F trapped at a vacancy of N in TiTaN2 in I41/amd was studied in RPBE on rescaled r2SCAN geometries (remark: not checked against measurements; the real crystal is probably full of vacancies, unlike this ideal one), where its base-10 logarithm of the number of vacancies per host atom needed to bind half of the fluorine atoms at 100 °C equals -50.7, its base-10 logarithm of the number of vacancies per host atom needed to bind half of the fluorine atoms at 400 °C equals -28.2 and its base-10 logarithm of the number of vacancies per host atom needed to bind half of the fluorine atoms at 800 °C equals -17.8.

the third intermediate (INT3) in the aqueous cleavage of the Ta-O bond of TaO(OH)2-OTaO(OH)2, a cluster model of Ta2O5, by the HF2⁻ anion (6 further explicit waters, etchant at 1 mol/L, a path on which the metal first binds the new group; at this point: with the bond whole and a new group other than water on the metal) was studied in B3LYP-D4/C-PCM, where its length of the Ta–O bond to the leaving group equals 2.139 Å.